Computed values

the gas-phase dissociation MoO2(Me-amd) → MoO2 + Me-amd, Me-amd: N,N'-dimethylacetamidinato
functional: r2SCAN-D4//ωB97X-D3(BJ)
remark: not checked against measurements
BDE at 0 K: 4.89 eV

Cl-doped asymmetric (10 6̄ 4̄ 1)/(8 6̄ 2̄ 9̄) grain boundary (70°) in hcp Ru, lowest-energy configuration found, 3.97 solute atoms/nm²
functional: r2SCAN + Landauer transport
remark: this method missed its lab check on pure metals' clean boundaries; the solute changed the boundary's structure
impurity-induced excess boundary resistance (resistance × area): 0.244 fΩ m²
specific resistance (resistance × area): 1.00 fΩ m²
average probability that an electron coming from the (10 6̄ 4̄ 1) grain is reflected: 58.8 %
average probability that an electron coming from the (8 6̄ 2̄ 9̄) grain is reflected: 63.8 %
Landauer conductance per unit area: 0.6108 ×10¹⁵ S/m²